## α-cristobalite SiO2(101) with 4.9 single silanols per nm², Sb atom (in BrHOSb; bonded to O and Br, and to O of the surface) of the adsorbed product of the step O-SbBr2* + H2O → O-SbBr(OH)* + HBr (earlier: SbBr3 binds at O-H and loses Br as HBr), coverage 0.61 per nm²
r²SCAN ΔSCF on r²SCAN+rVV10 geometries results
remark: not checked against measurements; the product may have lower forms
initial-state term of ΔE_B(Sb 3d5/2) relative to Sb attached to 3 Br in SbBr3 gas: 0.04 eV